According to r²SCAN+rVV10, one CH4 molecule in vitreous TiSi2O6 (solute at rest in its lowest-energy site in one amorphous cell, centred 3.04 Å from the nearest atom of the solute-free host, minimum solute–host separation r(H–O) = 2.56 Å) (remark: a learned potential made the glass) has a total Bader charge of the molecule of -0.01 e, a greatest distance between bonded atoms of the molecule of 1.093 Å, a largest shift in position of a host atom of 0.08 Å and a strain energy stored in the glass of 0.02 eV.